Computed values

HfV2S4Se2 [P-3m1]
functional: HSE06+D3(BJ)
remark: without LO-TO splitting
highest zone-center phonon frequency: 392 cm⁻¹

Zn2AsN3 [Cmc21]
functional: DFT (PBEsol)
transverse speed of sound in a polycrystal: 3.753 km/s
elastic Debye temperature: 553.0 K

Ba2ZnGe [Fm-3m]
functional: MS1
density of states within about 0.2 eV of the Fermi level: 0.104 states/eV per atom

HOSeY [P2_1/m]
functional: r2SCAN meta-GGA
static dielectric constant: 12.5

Rh3Zn [P4/mmm], in the unit cell of Cu3Zn
functional: r2SCAN meta-GGA
mean distance to the nearest neighbour: 2.531 Å
mean distance from the Rh site to its 12 nearest neighbours: 2.574 Å

AgLaSn [F-43m]
functional: HSE06 hybrid DFT
density of states within about 0.2 eV of the Fermi level: 0.071 states/eV per atom

GaGeKSe4 [I-4]
functional: PBEsol+D3(BJ)
mean electron effective mass: 0.64 electron masses

Cd4SnTe5 [I4/mmm]
functional: MACE-MPA-0 (machine-learned potential)
elastic constant C44: 16.27 GPa
Poisson's ratio (Hill average): 0.301
longitudinal speed of sound in a polycrystal: 3.153 km/s
transverse speed of sound in a polycrystal: 1.681 km/s
elastic Debye temperature: 180.7 K